Simulation summary

monoclinic ordered TlIn0.5Al0.5Se2 (C2)
functional: r²SCAN + spin-orbit coupling
spin-orbit-induced spin splitting in the valence band: 6 meV
spin splitting of the conduction band: 250 meV

monoclinic Li3In(PO4)2 (C2/m)
functional: r²SCAN + spin-orbit coupling
Eg (r2SCAN+SOC): 4.44 eV